Simulation summary

crystal & space group & system & functional & remark & theoretical largest gap near EF [eV] & theoretical energy of the lowest unoccupied state relative to the highest occupied state [eV] & observed \\
\hline
double perovskite strontium aluminum tantalate & Fm-3m & Sc_{Ta}, 1 in 4 & PBEsol & doubtful: the moment doesn't fit the electron count, so bands are partly filled on this k-mesh & 3.591 & 0.000 & - \\
Pb2Cd2S3Te & P1 & neutral Cd_{Pb} (next to 5 S and 1 Te), 32-atom cell & r²SCAN+rVV10 & - & 0.899 & 0.899 & - \\
Sc4In3N7 & Imm2 & Al_{In} (site 3 of 3), 1 in 6 & r²SCAN+rVV10 & - & 1.481 & 1.481 & - \\
CsMg3CdAs3 & Pmm2 & neutral Mg-on-Cd antisite, 32-atom cell & GW (G0W0@r²SCAN) & - & 1.717 & 1.717 & - \\
K3NaAu2Sb2 & Pm & - & rev-vdW-DF2 & - & 0.638 & 0.638 & - \\
ilmenite CdSnO3 & R-3 & Cr substituting for Sn, 1 in 8 & r2SCAN & doubtful: the run may have ended in a false, metastable or unconverged electronic or spin state & 0.895 & 0.000 & undoped CdSnO3 (ilmenite, R-3): band gap = 3.07 eV \\
Zn6SeTe5 & Cm & Au_{Zn} (site 3 of 6), 1 in 18 & HSE06 & - & 1.569 & 0.000 & - \\
MgTiIrAl & F-43m & Tl_{Al}, 25% Tl & DD-RSH-CAM & - & 1.123 & 1.123 & - \\